1. Al-doped SrHfO3 perovskite with 1 Al on Hf sites and 1 interstitial hydrogen per 8 f.u., most stable configuration found, fully relaxed, P1 symmetry, pseudocubic a ≤ b ≤ c: PBEsol on r2SCAN+rVV10 geometries (remark: not checked against measurements) mean H Born charge Z* parallel to a 1.27 e, mean H BEC along b 0.33 e, ⟨Z*_cc⟩ of H 0.30 e